Calculated properties

1. cubic Y2O3, Co_{Y} center, charge -2, spin 1, on the Y site with 6 O at a mean 2.28 Å, about C1 symmetry, nucleus: O with 1 Co at 2.09 Å and 3 Y at 2.22 to 2.29 Å, 2.09 Å from the atom with the most spin: HSE06 ¹⁷O A-tensor eigenvalue of smallest magnitude -4.71 MHz, ¹⁷O principal hyperfine coupling constant (middle by magnitude) -6.59 MHz, ¹⁷O principal hyperfine coupling constant (largest in magnitude) -10.4 MHz, core spin-polarisation contribution to A_iso(¹⁷O) 1.10 MHz
2. (110)-oriented silicon with hydrogen surface termination outside the reaction site, band of the Si-H stretch of SiH bonded to three Si (one mode per cell) beside the reacting site before the step SiH2Cl2(g) → SiHCl2* + H* (at two bonded surface atoms (bare Ge and bare Ge)), cell covering 1.3 square nanometres: r²SCAN+rVV10 (remark: not checked against measurements) out-of-plane IR intensity per cell 12 km/mol
3. α-cristobalite SiO2(101) surface with 4.9 single silanol groups/nm², reaction O-AlMe(OH)* + H2O → O-Al(OH)2* + CH4 (co-reactant's ligand exchange; following O-H* + AlMe3 → O-AlMe2* + CH4 and then O-AlMe2* + H2O → O-AlMe(OH)* + CH4; the grafted Al is bonded to one O and one OH of the surface), calculated in a cell of 1.63 square nanometers: transition-state theory on RPBE//r²SCAN+rVV10 (remark: r2SCAN+rVV10 missed its lab check on barriers) log10 of the number of barrier crossings per second per free site from the gas at 1 Torr and 200 °C -4.5, log10 of the number of barrier crossings per second per free site from the gas at 1 Torr and 300 °C -3.5, log10 of the number of barrier crossings per second per free site from the gas at 1 Torr and 400 °C -2.7, log10 of the rate constant (s⁻¹) for reaction from the adsorbed state at 100 °C -3.8, log10 of the rate constant (s⁻¹) for reaction from the adsorbed state at 200 °C -0.3, log10 of the rate constant (s⁻¹) for reaction from the adsorbed state at 300 °C 1.9
4. aqueous oxidation of the Ge-Ge bond of Ge(OGeH3)2(GeH3)-GeH3 (a cluster model of germanium under its native oxide) by H2O2, stepwise oxidation mechanism, 3 additional explicit waters, etchant concentration 1 mol/L: PBE0-D3(BJ)/SMD//B3LYP-D4 (remark: this method missed its lab check; ωB97M-V's barriers for Ge and SiGe are far above those from measured etch rates) Δ‡G at 25 °C (greatest increase from the reactants or any preceding local minimum) 119.9 kJ mol⁻¹, log10 of the pseudo-first-order Eyring rate constant per bond in s⁻¹ at 25 °C and 1 mol/L etchant -8.2
5. AlN, layered hexagonal, buckling suppressed by constraint, cation-site dopants Be (25%) and Hf (25%), zero stress, one Al24Be12Hf12N48 special quasirandom structure (SQS): r²SCAN+rVV10 CN_eff(Al) 4.2, average first-shell bond length of Al 1.939 Å, CN_eff(Be) 2.8, average first-shell bond length of Be 1.753 Å, CN_eff(Hf) 4.6, average first-shell bond length of Hf 2.079 Å
6. HfO2, recoiling Hf atom, monoclinic baddeleyite structure, axes a < b < c, β = 99°, bonded to 7 O, 192-atom cell at 0 K, kicked about 3° off the line of one of its bonds, towards that neighbour, 3° from pointing at a bonded neighbour, 112° from the c axis, on a line that passes 0.2 Å from the O atom 2.0 Å ahead, one trajectory after a recoil of 51.4 eV: r²SCAN molecular dynamics number of hafnium vacancies remaining 2, number of oxygen vacancies remaining 0.00, residual misplaced atom count (interstitial, shifted or anti-site) 6, number of atoms relocated to another lattice site of their own species 1, distance between the initial and final positions of the primary knock-on atom (PKA) 2.4 Å
7. α-Al2O3 (space group R-3c), Ga on Al's site next to a vacancy of Al, charge -2, spin 1/2, about C1 symmetry, nucleus: Al with 6 O at 1.90 to 1.94 Å, part of the defect, 3.79 Å from the atom with the most spin: HSE06 (remark: the isotropic part lacks core polarization) isotropic component of the aluminum-27 hyperfine interaction -0.31 MHz, b(²⁷Al) = (A∥ − A_iso)/2 0.34 MHz
8. Ge(111), with one H on each top Ge atom, reaction Ge-H* + AlMe3 → Ge-AlMe2* + CH4 (ligand exchange on a hydrogen-ended surface), 1.25 nm² cell: RPBE//r²SCAN+rVV10 (remark: not checked against measurements) forward reaction barrier from the adsorbed state 0.97 eV, relative energy of the transition state (zero = separated reactants) 1.09 eV, reverse activation energy from the adsorbed products 1.54 eV, overall reaction barrier, maximum energy rise from any state to a subsequent state, including product desorption 1.09 eV
9. dissociation of adsorbed Si3H8 into adsorbed SiH3SiH2SiH2 and adsorbed H on the Si-terminated (111) surface of CoSi2 precovered with 4.0 cyclopentadienyl (Cp) per nm², 1.49 nm² of surface per periodic cell: rev-vdW-DF2 (remark: the layer has a lower arrangement that the search missed) d(Si–H) at the transition state for the bond being cleaved 1.86 Å, rigid-slab imaginary frequency at the first-order saddle point, given as a positive number 634 1/cm, net Bader charge of the adsorbate at the transition state -0.17 e, ZPE(TS) − ZPE(reactant state) -0.12 eV
10. MgAl2O4 (amorphous), one H2 molecule: PBE0-D3(BJ) on r²SCAN+rVV10 geometries (remark: not checked against measurements; a learned potential made the glass; in some cells a lower path may be missing) median activation energy of permeability for 5 model cells (peak of the lowest-barrier path across the glass, gas-phase reference) 1.73 eV, overall diffusion barrier along the optimal minimum-energy path (MEP) through the glass, referenced to the lowest-energy site (5-cell median) 1.60 eV
11. HfZrO4 (space group P21, #4), Ar_{i} center, ordered alloy, at the chemical-potential limit that minimizes the defect formation energy, μ_Ar = 0 eV referenced to the element: r²SCAN with HSE06 band edges (remark: a lower state may be missing; not checked against measurements) formation energy E_f of the defect with charge +1 for a Fermi level at the top of the valence band 5.81 eV, formation energy E_f of the defect with charge 0 for a Fermi level at the top of the valence band 7.03 eV, energy of defect formation with the Fermi level at the gap centre 7.03 eV
12. gas-phase reaction between ZrCl4 and GeH3 yielding ZrCl3 and GeH3Cl by abstraction: ωB97X-D3(BJ) entropy of reaction at 298 K and 1 bar 13.1 J/(mol K), zero-point energy difference (products minus reactants) 7.4 kJ mol⁻¹
13. reaction Hf(CH3)2Cp2(g) + SiH3CH3(g) → HfSi(s) + 2 CpH(g) + 1/2 C2H4(g) + 2 CH4(g): RPBE//rev-vdW-DF2 (remark: this method missed its lab check, putting depositions too far uphill) reaction energy without zero-point or thermal corrections -0.35 eV, reaction free energy ΔG(T = 200 °C, pi = 1 bar for each gas) -1.81 eV, reaction free energy ΔG(T = 300 °C, pi = 1 bar for each gas) -2.13 eV, reaction free energy ΔG(T = 400 °C, pi = 1 bar for each gas) -2.44 eV
14. adsorbed SiCl3I on Ni–Si-terminated NiSi(010) (lattice constants ordered b < a < c): RPBE//rev-vdW-DF2 (remark: the same calculation in rev-vdW-DF2 missed its lab check) Ead (negative = bound) 0.27 eV, ΔE_form (ref. HCl(g), SiH4(g), HI(g), H2(g)) -2.34 eV
15. ZrSSe/HfSe2 heterobilayer (top/bottom) in AbC/AcB stacking, upper layer S-Zr-Se bottom to top, stacking listed bottom to top, anions in uppercase, layers strained to a common in-plane lattice constant: LDA (remark: not checked against measurements; rough, as the gap is nearly or fully closed) valence band edge referenced to the upper vacuum level -5.572 eV, conduction band minimum relative to the top vacuum level -5.476 eV
16. MgO (space group Fm-3m), Sc on Mg's site next to a vacancy of Mg, charge +2, spin 3/2, about C2v symmetry, nucleus: O with 5 Mg at 2.13 to 2.23 Å, with the most spin, mean of 2 alike: HSE06 isotropic hyperfine parameter a for ¹⁷O -15.0 MHz, A_dip(¹⁷O) (A∥ = A_iso + 2A_dip) -37.2 MHz, e²qQ/h for ¹⁷O -14.0 MHz, EFG asymmetry parameter η 0.01, local spin population from Voronoi analysis 0.753 electrons, atomic s spin population ρs (PAW sphere) 0.011 electrons